monoclinic HfO2 [P21/c], Na on Hf's site, net spin 2 μB at charge +1 and 1 μB at charge 0 / DD-r2SCAN (remark: the same atoms are lower as another defect; such values missed their lab check) / vertical optical emission energy, conduction band to defect, charge +1 before capture 3.89 eV